formula & symmetry & functional & plasma frequency [eV] & rms Fermi velocity [×10⁵ m/s] & resistivity times mean free path [×10⁻¹⁶ Ω m²] & lowest plasma frequency [eV] & highest plasma frequency [eV] & resistivity times mean free path along best axis [×10⁻¹⁶ Ω m²] \\
\hline
NiPd$_{4}$Pt & C2/m & r2SCAN & 5.71 & 4.13 & 7.99 & 4.86 & 6.52 & 6.10 \\